Calculated properties

180° polarization domain wall on the (010) plane of orthorhombic ZrO2 (space group No. 29, Pca2_1), -3% biaxial strain across the polar axis, wall with polar layers in register and the tetragonal pattern reversed (locally Pbca)
functional: DFT (r2SCAN)
remark: not checked against measurements; a lower form on the path isn't counted
wall energy: -72.3 mJ/m²
barrier for the whole wall to move one step (with oxygen crossing the cation plane): 141.0 mJ/m²

the 180° domain wall on (100) in polar orthorhombic (Pca21) HfO2, with the tetragonal pattern reversed and the polar layers in register, strained across the polar axis by 0% along a and +3% along b
functional: r2SCAN+rVV10
remark: not checked against measurements
wall energy: 313.1 mJ/m²
barrier for the whole wall to move one step (with oxygen crossing the cation plane): 23.3 mJ/m²
field that removes the barrier for the whole wall to move at 0 K (with oxygen crossing the cation plane): 2.8 MV/cm
change in polarization across the wall (with oxygen crossing the cation plane): 137.2 μC/cm²
expansion across the wall: -6 pm

180° polarization domain wall on the (110) plane of orthorhombic Hf0.5Zr0.5O2 (space group No. 29, Pca2_1), with the tetragonal pattern kept and the polar layers shifted by half a cell, cations ordered in planes that alternate along b
functional: LDA on r2SCAN+rVV10 geometries
remark: not checked against measurements; the cell's two walls differ
wall energy: 412.7 mJ/m²
barrier for the whole wall to move one step (with oxygen staying in its cation tetrahedron): 34.3 mJ/m²

180° domain wall on the (21-30) plane in wurtzite AlN, IDB*-type boundary kinked every 2½ cells, advancing by displacement of its kinks, biaxially strained by -3% in the plane normal to the polar axis
functional: r2SCAN+rVV10
remark: not checked against measurements
wall energy: 335.9 mJ/m²
barrier for the whole wall to move one step: 274.8 mJ/m²
field that removes the barrier for the whole wall to move at 0 K: 34 MV/cm
change in polarization across the wall: 299.5 μC/cm²

180° domain wall on the (11-20) plane in wurtzite Ga0.500Sc0.500N, armchair inversion domain boundary, single random configuration of 240 sites
functional: r2SCAN on r2SCAN+rVV10 geometries
remark: not checked against measurements
wall energy: 183 mJ/m²
mean barrier for the wall to move one step, held flat: 103 mJ/m²

180° domain wall on the (10-10) plane in wurtzite Zn0.583Mg0.417O, zigzag-type IDB*, one random solid-solution snapshot, N = 216 sites
functional: r2SCAN+rVV10
remark: not checked against measurements
wall energy: 163 mJ/m²
mean barrier for the wall to move one step, held flat: 210 mJ/m²

180° domain wall on the (11-20) plane in wurtzite ZnO, a-plane (armchair) inversion domain boundary, -2% basal-plane biaxial strain
functional: r2SCAN+rVV10
remark: not checked against measurements
wall energy: 244.5 mJ/m²
barrier for the whole wall to move one step: 176.3 mJ/m²
field that removes the barrier for the whole wall to move at 0 K: 21 MV/cm
change in polarization across the wall: 188.6 μC/cm²

the 180° domain wall on (21-30) in wurtzite CdS, an IDB* with a kink every 2½ cells, whose step moves those kinks
functional: LDA on r2SCAN+rVV10 geometries
remark: not checked against measurements
wall energy: 140.9 mJ/m²
barrier for the whole wall to move one step: 73.3 mJ/m²

180° domain wall on the (21-30) plane in wurtzite Ga0.750Sc0.250N, kinked IDB*, kink spacing 2½ cells, migrating by kink motion, single random configuration of 216 sites
functional: HSE06 on r2SCAN+rVV10 geometries
remark: not checked against measurements
wall energy: 257 mJ/m²

180° domain wall on the (11-20) plane in wurtzite InN, IDB in the armchair configuration
functional: DFT (r2SCAN)
remark: not checked against measurements; one structure has almost no gap
wall energy: 241.3 mJ/m²
barrier for the whole wall to move one step: 203.7 mJ/m²

180° polarization domain wall on the (010) plane of orthorhombic Hf0.917Y0.042Nb0.042O2 (space group No. 29, Pca2_1), wall without reversal of the tetragonal pattern, polar layer facing polar layer, one random supercell of 216 sites
functional: LDA on r2SCAN+rVV10 geometries
remark: not checked against measurements; the walls aren't all flat
wall energy: 415 mJ/m²
mean barrier for the wall to move one step, held flat (with oxygen staying in its cation tetrahedron): 96 mJ/m²

180° domain wall on the (10-10) plane in wurtzite Ga0.935Sc0.065N, zigzag-type IDB*, one random solid-solution snapshot, N = 216 sites
functional: HSE06 on r2SCAN+rVV10 geometries
remark: not checked against measurements
wall energy: 280 mJ/m²
mean barrier for the wall to move one step, held flat: 526 mJ/m²

R3c LiNb0.136Ta0.864O3 with a 180° domain wall on (11-20), the Y wall, one random arrangement of 220 sites
functional: HSE06 on r2SCAN+rVV10 geometries
remark: not checked against measurements
wall energy: 83 mJ/m²
mean barrier for the wall to move one step, held flat: 22 mJ/m²

180° polarization domain wall on the (010) plane of orthorhombic Zr0.911Si0.089O2 (space group No. 29, Pca2_1), tetragonal distortion of opposite sign in the two domains, polar layers at the same height, Pbca locally, 1 random configuration, cell size 168 sites
functional: LDA on r2SCAN+rVV10 geometries
remark: not checked against measurements; a lower form on the path isn't counted
wall energy: 11 mJ/m²

(110) boundary between ferroelectric domains with polarizations 180° apart in tetragonal PbTiO3
functional: LDA on r2SCAN+rVV10 geometries
remark: not checked against measurements
wall energy: 192.8 mJ/m²

180° domain wall on the (11-20) plane in wurtzite MgTe, IDB in the armchair configuration
functional: r2SCAN+rVV10
remark: not checked against measurements
wall energy: 86.1 mJ/m²
barrier for the whole wall to move one step: 85.8 mJ/m²
field that removes the barrier for the whole wall to move at 0 K: 20 MV/cm
change in polarization across the wall: 87.7 μC/cm²

180° domain wall on the (10-10) plane in wurtzite Al0.870La0.130N, zigzag-type IDB*, one random solid-solution snapshot, N = 216 sites
functional: r2SCAN+rVV10
remark: not checked against measurements; the walls aren't all flat
wall energy: 198 mJ/m²
mean barrier for the wall to move one step, held flat: 564 mJ/m²

180° domain wall on the (10-10) plane in wurtzite Al0.833Sc0.083Y0.083N, zigzag-type IDB*, one random solid-solution snapshot, N = 216 sites
functional: r2SCAN+rVV10
remark: not checked against measurements
wall energy: 197 mJ/m²
mean barrier for the wall to move one step, held flat: 491 mJ/m²

180° domain wall on the (11-20) plane in wurtzite Al0.833Yb0.167N, armchair inversion domain boundary, single random configuration of 240 sites
functional: r2SCAN+rVV10
remark: not checked against measurements
wall energy: 263 mJ/m²
mean barrier for the wall to move one step, held flat: 251 mJ/m²

the 180° domain wall on (21-30) in wurtzite Al0.833Sc0.167N, an IDB* with a kink every 2½ cells, whose step moves those kinks, one random arrangement of 216 sites
functional: r2SCAN+rVV10
remark: not checked against measurements
wall energy: 241 mJ/m²

180° domain wall on the (10-10) plane in wurtzite ZnSe, zigzag domain wall with the IDB* atomic structure
functional: RPA@r2SCAN on r2SCAN+rVV10 geometries
remark: not checked against measurements; in a short cell, with convergence untested
wall energy: 150 mJ/m²
barrier for the whole wall to move one step: 234.0 mJ/m²

the 180° domain wall on (110) in polar orthorhombic (Pca21) Hf0.75Zr0.25O2, with the tetragonal pattern kept and the polar layers in register, cations ordered with one Zr in each 12-atom cell
functional: DFT (r2SCAN)
remark: not checked against measurements
wall energy: 346.5 mJ/m²
barrier for the whole wall to move one step (with oxygen staying in its cation tetrahedron): 56.5 mJ/m²
change in polarization across the wall (with oxygen staying in its cation tetrahedron): 104.1 μC/cm²

the 180° domain wall on (21-30) in wurtzite CuI, an IDB* with a kink every 2½ cells, whose step moves those kinks
functional: HSE06 on r2SCAN+rVV10 geometries
remark: not checked against measurements; a lower form on the path isn't counted
wall energy: 88.3 mJ/m²
barrier for the whole wall to move one step: 28.8 mJ/m²

180° domain wall on the (10-10) plane in wurtzite Zn0.833Ca0.167O, zigzag-type IDB*, one random solid-solution snapshot, N = 216 sites
functional: r2SCAN+rVV10
remark: not checked against measurements
wall energy: 146 mJ/m²